First-principles data

LDA run on rock salt LiCl in Fm3̄m, cubic finished: computed band gap = 6.14 eV; vs experimental value: band gap = 9.4 eV (rock salt, mostly low-temperature values)
r²SCAN run on VCrAs₂ in Pmc2₁, orthorhombic, (010) surface plane, thickness t = 12.3 Å finished: computed band gap = 0.00 eV
HSEsol run on thorite (ThSiO₄), (110) surface plane, thickness t = 12.6 Å finished: computed band gap = 5.83 eV
PBEsol run on PdSn4 in Ccce, (110) surface, 5.6 Å film finished: computed band gap = 0.00 eV